Simulation summary

hybrid DFT (HSE06) predicts that molybdenum replacing indium paired with magnesium replacing indium in c-indium oxide (charge +1, spin 1/2, on the In site with 6 O at a mean 2.18 Å and the In site with 6 O at a mean 2.19 Å, about C1 symmetry, nucleus: Mo with 6 O at 1.81 to 2.20 Å, part of the defect and with the most spin) (remark: not checked against measurements) has a quadrupole coupling constant e²qQ/h of ⁹⁵Mo of -4.43 MHz and an asymmetry parameter η of 0.36.